formula, symmetry, case, method, remark, result
monoclinic hafnium oxide, P2₁/c, -1.5% isotropic strain within the (001) plane, vdW-DF-cx, -, mean electron mass 1.31 electron masses
Ba3Ti2SnO9, Pmm2, -, revTPSS, -, calculated band gap 2.42 eV
Y2OTe2, P-6m2, -, SevenNet-0+D3(BJ) (machine-learned potential), -, volume 27.0 Å³ per atom
Mo₄W, Fmmm, applied [001]–[010] shear of +1.8%, rev-vdW-DF2, -, density of states within about 0.2 eV of the Fermi level 0.598 states/eV per atom
wurtzite SiGe, P63mc, -, Tersoff (force field), -, shear modulus (Hill average) 56.95 GPa; Young's modulus (Hill average) 140.0 GPa; energy relative to the P3m1 structure 1.52 meV/atom
VTiSi₄, P2/c, +2% [100] uniaxial strain, r2SCAN, -, lattice constant a 5.959 Å; lattice constant b 4.652 Å; lattice constant c 5.779 Å; density 4.380 g/cm³; mean distance to the nearest neighbour 2.483 Å; shortest distance from Ti to its first shell of neighbours 2.545 Å
Zn₃Pb₃TeS₂Se₃, P31m, -, PBE, doubtful, static permittivity 12.3
ZrSiC₂, P6₃mc, -, PET-MAD-S 1.6 (machine-learned potential), without LO-TO splitting, top optical phonon 865 cm⁻¹